First-principles data

DFT (PBEsol) predicts that a substitutional W impurity at the Nb site in tetragonal NbP (niobium phosphide) (No. 109) (on 1 of 18 sublattice sites) (remark: doubtful) has a substitution energy of 1.03 eV.
DFT (r2SCAN) gives a substitutional Cl impurity at the S site in cubic ordered LaSe₀.₇₅S₀.₂₅ (No. 221) (on 1 of 4 sublattice sites) a substitution energy of 1.03 eV.
PET-OMat-S+D3(BJ) (machine-learned potential) predicts that a substitutional Se impurity at the Br site in hexagonal Rb₃Cl₂Br (No. 187) (on 1 of 4 sublattice sites) has a substitution energy of 3.02 eV.
DFT (PBE) gives a substitutional Te impurity at the I site in tetragonal AgI (silver iodide) (No. 139) (1-in-16 doping, with -0.8% equibiaxial strain parallel to (001)) (remark: doubtful: it includes the strain energy of another functional's geometry) a substitution energy of 1.01 eV.